DFT results

## FeCsI2Br (C2/m)
SevenNet-l3i5 (machine-learned potential) results
remark: doubtful: it relaxed to a cell whose proportions differ from the given one's by over 8%
ΔEf: -0.93 eV per atom

## In3AuTi4 (P4/mmm)
LDA results
remark: doubtful: it includes the strain energy of another functional's geometry
ΔEf: -0.28 eV per atom

## In6Rh4Sc5Hf (Amm2)
vdW-DF-C09 results
remark: doubtful: it includes the strain energy of another functional's geometry
ΔEf: -0.69 eV per atom

## AlAg2Au5 (Pbam)
r2SCAN results
remark: doubtful: it includes the strain energy of another functional's geometry
ΔEf: -0.15 eV per atom

## Al3GaSb2As2 (Amm2)
HSE06 results
ΔEf: -0.39 eV per atom

## Co2RuGeSi2 (P4mm)
HSE06 results
remark: doubtful: it includes the strain energy of another functional's geometry
ΔEf: -0.33 eV per atom

## Nb3Si5C8 (P3m1)
BEEF-vdW results
remark: doubtful: it includes the strain energy of another functional's geometry
ΔEf: 0.03 eV per atom

## CdAg2SiSTe3 (P1)
HSE06 results
ΔEf: -0.32 eV per atom